Calculated properties

1. elementary step C2H4* + * → CH2CH* + H* on Mo5Si3(110) with Si termination: r2SCAN+rVV10//rev-vdW-DF2 (remark: the same calculation in rev-vdW-DF2 missed its lab check) energy barrier for the surface reaction from the adsorbed initial state 0.80 eV, TS energy vs. gas-phase reactant -0.81 eV
2. Al(CH3)I2* → Al(CH3)I* + I* on Al/Sc-terminated Al3Sc(111): RPBE//rev-vdW-DF2 energy barrier for the surface reaction from the adsorbed initial state 0.06 eV, TS energy vs. gas-phase reactant -1.06 eV